First-principles data

The metal atom (of those within 4 Å) whose 1s level changes most at interstitial H (charge +1) in underdense amorphous InGaZnO4 of density 5.53 g/cm³ was studied in LAK ΔSCF on r2SCAN geometries (remark: not checked against measurements; a learned potential made the glass; some sites aren't minima in HSE06; some sites include a lasting rearrangement of the glass), where its Zn 2p binding energy shift scatter (1σ, 13 sites where the selected atom is Zn) equals 0.25 eV.

Within HSE06 ΔSCF on r2SCAN geometries, the nearest metal to an H on metal at an O vacancy holding one H (charge -1; with two electrons trapped on metals) in In-Ga-Zn oxide (amorphous, 3:1:1 metal atomic ratio) (remark: not checked against measurements; a learned potential made the glass; most sites may ionize in a larger cell; some sites aren't minima in HSE06; some sites include a lasting rearrangement of the glass; most sites are probably less stable than at charge +1) is found to have a Zn 2p binding energy shift scatter (1σ, 14 sites where the selected atom is Zn) of 0.30 eV.

Within r2SCAN ΔSCF, a metal with a share of the trapped electrons at an O vacancy holding one H (charge -1; with two electrons trapped on metals) in amorphous indium-zinc oxide (1:1 In:Zn) (remark: not checked against measurements; a learned potential made the glass; most sites may ionize in a larger cell; most sites are probably less stable than at charge +1) is found to have a Zn 2p binding energy shift scatter (1σ, 7 sites where the selected atom is Zn) of 0.33 eV.

The metal atom (of those within 4 Å) whose 1s level changes most at interstitial H (charge +1) in In-Ga-Zn oxide (amorphous, 4:1:1 metal atomic ratio) was studied in r2SCAN ΔSCF (remark: not checked against measurements; a learned potential made the glass; some sites include a lasting rearrangement of the glass), where its Zn 2p binding energy shift scatter (1σ, 4 sites where the selected atom is Zn) equals 0.41 eV.

The nearest metal to an H on metal at interstitial H (charge -1) in In-Ga-Zn oxide (amorphous, 1:3:2 metal atomic ratio) was studied in HSE06 ΔSCF on r2SCAN geometries (remark: not checked against measurements; a learned potential made the glass; some sites aren't minima in HSE06; some sites include a lasting rearrangement of the glass; most sites probably have a lower form), where its Zn 2p binding energy shift scatter (1σ, 14 sites where the selected atom is Zn) equals 0.23 eV.